DFT results

A W-on-Ge substitution (W_{Ge}) in indium germanate (In₂Ge₂O₇) (Fd3̄m, #227) (1 in 8) was studied in r2SCAN meta-GGA (remark: doubtful: the moment doesn't fit the electron count, so bands are partly filled on this k-mesh), where its net spin moment of the cell equals 1.222 μB and its largest spin moment on one atom equals 0.629 μB.
Within r2SCAN+SOC, the (001) facet of Ti₅Ru₆Sb (Immm, #71) (6.5 Å film) is found to have a work function of 4.70 eV.
ZrPdSb (Pnma) was studied in r2SCAN+SOC (remark: doubtful: it includes the strain energy of another functional's geometry), where its formation energy equals -0.81 eV/atom.
Within r2SCAN+rVV10, Pb substituting for Sn in Na2CdSnBr6 (R3) (1 in 4) is found to have a calculated widest gap near the Fermi level of 2.583 eV and a calculated gap between filled and empty levels of 2.583 eV.
CaTaNO₂ (Pmc2₁, #26) was studied in r2SCAN meta-GGA, where its volume equals 12.6 Å³/atom.
The (101) facet of zinc aluminum selenide (ZnAl₂Se₄) (I4̄2m, #121) (9.7 Å film) was studied in r2SCAN meta-GGA, where its electron affinity equals 3.77 eV.
Hf₆FeNi (I4/mmm, #139) was studied in GGA-PBEsol, where its formation energy equals -0.16 eV/atom.
Within r2SCAN meta-GGA, the (110) facet of Ti₂WNi (P4/mmm, #123) (10.9 Å film) is found to have a surface energy of 2.45 J/m2.
Ti₈Zn (I4/mmm, #139) was studied in r2SCAN meta-GGA, where its lattice constant a equals 8.725 Å, its lattice constant c equals 3.988 Å, its density equals 4.905 g/cm³, its mean distance to the nearest neighbour equals 2.857 Å and its shortest distance between two atoms equals 2.853 Å.
The (100) facet of PbFCl-type yttrium fluorosulfide (9.3 Å film) was studied in PET-OMAD-S (machine-learned potential), where its surface energy equals 0.87 J/m2.
Within GGA-PBEsol, the (110) surface of HfZrMoIr (F-43m) (6.9 Å film) is found to have a surface energy of 2.53 J/m2.
SrPbBaBN₃ (I4/mmm, #139) was studied in MN15, where its calculated band gap equals 2.26 eV.